At the PET-MAD-S 1.6 (machine-learned potential) level, Pt substituting for Ag (next to 8 Ag and 4 Sn) in SnGa2In2Ag7 in Cmmm (1 out of 14) shows a ΔE_sub of -0.34 eV.

At the AM05 level, Bi substituting for Se in ordered MgSe0.25Te0.75 in R3m (1 out of 4) (remark: doubtful: it includes the strain energy of another functional's geometry) shows a ΔE_sub of 3.31 eV.